1. zinc-blende boron nitride, N-site C (C$_{N}$), in the q = +1 charge state: r2SCAN meta-GGA (remark: such values missed their lab check, which had only other elements) ΔE$_B$(B 1s) w.r.t. perfect bulk (initial-state approx., 1 atom, 1.5 Å from defect center) -0.34 eV, initial-state B 1s core-level binding-energy shift relative to the perfect crystal, averaged over 2 atoms 1.6 Å from the defect center -0.27 eV, ΔE$_B$(B 1s) w.r.t. perfect bulk (initial-state approx., 1 atom, 1.8 Å from defect center) 0.96 eV, initial-state B 1s core-level binding-energy shift relative to the perfect crystal, averaged over 2 atoms 4.1 Å from the defect center 0.78 eV
2. cubic boron monoarsenide (F-43m, no. 216), interstitial H atom paired with an interstitial H atom (H$_{i}$–H$_{i}$), in the q = 0 charge state: r2SCAN meta-GGA (remark: such values missed their lab check, which had only other elements) ΔE$_B$(B 1s) w.r.t. perfect bulk (initial-state approx., 1 atom, 0.2 Å from defect center) -1.10 eV, initial-state B 1s core-level binding-energy shift relative to the perfect crystal, averaged over 3 atoms 3.0 Å from the defect center -0.08 eV, initial-state B 1s core-level binding-energy shift relative to the perfect crystal, averaged over 3 atoms 3.9 Å from the defect center 0.04 eV